Computed values

With r2SCAN with half a core hole, we obtain for an O atom (neighbours In at 2.08 Å (which has 5 O), Ga at 2.11 Å (5 O), In at 2.14 Å (5 O), Zn at 2.14 Å (4 O); 2.79 Å from the defect) at an O vacancy (charge +2; the missing O was bonded to 1 In, 1 Ga and 1 Zn; nearest metals Zn at 2.3 Å, In at 2.4 Å, Ga at 2.6 Å, In at 3.0 Å and In at 3.2 Å) in amorphous In-Ga-Zn oxide (In:Ga:Zn = 2:3:1) (remark: such values missed their lab check; a learned potential made the glass; includes a lasting rearrangement of the glass) a chemical shift of the O K absorption edge onset vs. the same atom with the defect absent of -0.31 eV and a shift in the center of gravity of the O K-edge absorption relative to the same atom without the defect of -0.77 eV. Calculations on Cl-precovered (10.3 atoms/nm²), Si-terminated C54-TiSi$_{2}$(111) with adsorbed SiH$_{2}$I$_{2}$ (in-plane cell area 1.36 nm²) with rev-vdW-DF2 (remark: the surface itself rearranges; the layer rearranges into a lower form than its reference; the layer has a lower arrangement that the search missed; may include a further rebuilding of the surface) yield a net charge of the adsorbed species by Bader analysis of 0.03 e, a ΔΦ$_{ads}$ of 0.03 eV and a top harmonic vibrational frequency of the adsorbed species of 2197 cm^-1. With r²SCAN, we obtain for cleavage through a sheet of Cd on Mo sites in the (100) plane of Mo (space group Im-3m) (2.52 Cd per nm² or 1 per 4 primitive cells of the plane, neutral cell, cut between atomic planes 1.58 Å apart) (remark: not checked against measurements; r2SCAN probably overstates the clean faces' magnetism) a relaxed cleavage energy (sum over both faces) of 5.57 J/m2. With transition-state theory on RPBE//r2SCAN+rVV10, we obtain for the ligand transfer F* + CH3COCl → Cl* + CH3COF, which hands Cl to a top Zn atom (originally bonded to 4 F and 1 O) on fluorinated wurtzite ZnO (10$\bar{1}$0) surface with an F coverage of 11.9 nm⁻² (surface area of 1.34 nm² per cell) (remark: r2SCAN+rVV10 missed its lab check on barriers; a higher saddle may lie on the way; other bonds change too; the barrier may be largely the molecule's release from another site; the surface is metastable, as it has a lower form) a lg(k/s⁻¹) at 150 °C, reactant already adsorbed of -1.3.